Simulation summary

crystal; symmetry; case; functional; remark; result; measured
tetragonal ThP2S6 (101); P4_2/m, #84; d_slab = 11.3 Å; r2SCAN+SOC; -; IP 6.61 eV; -
tetragonal Fe4CoGa; P4/mmm, #123; -; GGA-PBEsol; -; calculated energy gap 0.00 eV; -
BaAgCuSb2; -; (100)-cut slab, film thickness ~7 Å, plane indexed on the ordered lattice, Au replacing the outermost Cu atoms; r²SCAN; -; electronic DOS in a window of about ±0.2 eV centered on the Fermi energy 0.343 states/eV per atom; -
tetragonal HfZr2Zn3 (101); P4/mmm, #123; d_slab = 12.4 Å; r2SCAN+rVV10; -; work function 3.98 eV; -
Sc2Pt3Al; R-3m; neutral Al-on-Pt antisite, 24-atom cell; MS0; -; electronic DOS in a window of about ±0.4 eV centered on the Fermi energy 0.481 states/eV per atom; -
monoclinic scandium oxide fluoride (010); -; d_slab = 5.1 Å; HSE03; -; calculated energy gap 3.30 eV; -
rhombohedral Ba2AuN (11-20); R-3m, #166; d_slab = 10.0 Å; MACE-MPA-0+D3(BJ) (machine-learned potential); -; specific surface energy 0.62 J m-2; -
cubic Fe2Rh6B; Fm-3m, #225; aluminum replacing boron, substituted fraction x = 1/4; r²SCAN; -; "electronic DOS in a window of about ±0.4 eV centered on the Fermi energy 0.716 states/eV per atom; spin polarisation in the vicinity of the Fermi level 9.96 %; total spin moment m_s of the cell 36.8 Bohr magnetons; maximum site-projected spin moment 3.589 Bohr magnetons"; -
MgMoN2; P63/mmc; Cr substituting for Mg, 1 in 8; DD-r2SCANH; -; "total spin moment m_s of the cell 4 Bohr magnetons; maximum site-projected spin moment 3.360 Bohr magnetons"; -
Fe4Pt3Pd2; C2/m; (001) surface, 7.7 Å film; EAM (force field); -; specific surface energy 3.11 J m-2; -
orthorhombic VBiO3 (100); Pnma, #62; d_slab = 8.4 Å; PET-OMat-S (machine-learned potential); -; specific surface energy 0.84 J m-2; -
monoclinic Hf2ZrV2Se10; C2/m, #12; 2D form, 2 monolayers; LDA; -; "electronic DOS in a window of about ±0.2 eV centered on the Fermi energy 0.577 states/eV per atom; maximum site-projected spin moment 1.312 Bohr magnetons"; -
tetragonal GeSiO4; P-42_1m, #113; -; rigid-ion Morse (force field); -; cell volume per atom 8.9 Å3/atom; -
monoclinic MgZrTiO5; Cm, #8; neutral oxygen vacancy (site 5 of 10), cell size N_atoms = 48; HSE; -; "average outward breathing displacement of the defect's nearest neighbours 0.044 Å; maximum change in position of a host atom 0.079 Å"; -
monoclinic Y8C4Bi (110); C2/m, #12; d_slab = 6.9 Å; HSE; -; IP 2.94 eV; -
L12 Fe3Ga; Pm-3m; Nb substituting for Ga, 1 in 8; PET-OMat-S (machine-learned potential); -; energy of substitution 1.06 eV; -
monoclinic RbIn5S8; C2/m, #12; arsenic replacing sulfur (site 2 of 4), 12.5% As substitution; HSE; doubtful: a missing or small moment may come from starting with too little spin, or none; "calculated max. energy gap near E_F 0.738 eV; total spin moment m_s of the cell 0.000 Bohr magnetons; maximum site-projected spin moment 0.000 Bohr magnetons"; -
hexagonal CoNi; P-6m2, #187; -; GGA-PBEsol; -; "electronic DOS in a window of about ±0.4 eV centered on the Fermi energy 1.127 states/eV per atom; spin polarisation in the vicinity of the Fermi level -68.37 %; maximum site-projected spin moment 1.644 Bohr magnetons; MCA energy (positive for easy-axis anisotropy) 0.082 meV/atom; magnetocrystalline anisotropy energy per unit volume (positive values favor an easy axis) 1.273 MJ/m³; orbital moment of the most magnetic element 0.063 Bohr magnetons"; "Co0.5Ni0.5 (alloy, Fm-3m): magnetic anisotropy constant = -0.0108 MJ/m³ (293 K, K1; composition in %); CoNi (Fm-3m): ordered moment = 1.8 μB (for Co, neutron diffraction)"
LaGe; Cmcm; (100) surface, 6.8 Å film; HSE; -; electronic DOS in a window of about ±0.2 eV centered on the Fermi energy 0.701 states/eV per atom; -
hexagonal SnZnTe2; P6_3mc, #186; 2D form, 2 monolayers; HISS; -; calculated minimum direct band gap 1.141 eV; -
orthorhombic MgZnS2 (001); Pnma, #62; d_slab = 20.6 Å; r²SCAN; -; specific surface energy 0.57 J m-2; -
ScCrO4; I41/amd; -; r²SCAN; -; net spin moment 0.17 μB/atom; -
Ga2TeS; -; tin replacing gallium (next to 1 Ga and 3 Te) in a sheet, substituted fraction x = 1/18; HSE; -; "calculated max. energy gap near E_F 1.054 eV; maximum site-projected spin moment 0.241 Bohr magnetons"; -
rhombohedral SrLaAsS; R3m, #160; -; SCAN+rVV10; doubtful: it includes the strain energy of another functional's geometry; enthalpy of formation -2.07 eV atom⁻¹; -
TiIn7As5Sb3; Cm; close pair; r²SCAN; doubtful: the cells may differ in a second way, such as a distortion that only some of them made, so their differences needn't come from the stated change; E_int of the pair (< 0 for attraction) -0.132 eV; -
Ga7Te10; R32; -; DD-r2SCANH; -; "calculated max. energy gap near E_F 1.699 eV; calculated HOMO-LUMO gap 1.699 eV"; -
tetragonal NiCu4Al5; P4/mmm, #123; -; r²SCAN; -; "lattice parameter a 2.951 Å; unit-cell parameter c 14.52 Å; crystal density 5.878 g/cm3; nearest-neighbor distance averaged over all atoms 2.529 Å; shortest interatomic contact 2.489 Å"; -
CaZnP; C2/m; (001) surface, 12.5 Å film; PBEsol+D3(BJ); -; calculated minimum direct band gap 1.024 eV; -
Pt4AuCu; P4/mmm; (110) surface, 5.9 Å film; r²SCAN; -; "nearest-neighbor distance averaged over all atoms 2.675 Å; slab thickness d between the centres of the outermost atoms 4.331 Å; shortest interatomic contact 2.586 Å"; -
monoclinic Cs2Hg3I8; Cm, #8; neutral iodine vacancy (site 2 of 5), cell size N_atoms = 26; LDA; -; "total spin moment m_s of the cell 0.942 Bohr magnetons; maximum site-projected spin moment 0.230 Bohr magnetons"; -
cubic Cr23C6; Fm-3m, #225; vanadium replacing chromium (12-fold site), substituted fraction x = 1/23; r²SCAN; -; electronic DOS in a window of about ±0.4 eV centered on the Fermi energy 0.785 states/eV per atom; -
tetragonal Pd3CuGa2 (101); P4/mmm, #123; d_slab = 11.7 Å; HISS+SOC; -; calculated energy gap 0.00 eV; -